formula; case; method; remark; free energy of the hydrogen-transfer transition state TS2 with respect to the isolated reactants at 25 °C [kJ/mol]
the aqueous cleavage of the Si-O bond of Si(OSiH3)2(OH)-OH (a cluster model of SiO2) by H3PO4; 3 further explicit waters, etchant at 1 mol/L, associative path; ωB97M-V/SMD//B3LYP-D4; "this method missed its lab check; in ωB97M-V/SMD it lies below a neighboring minimum, so is no barrier from that side"; 56.5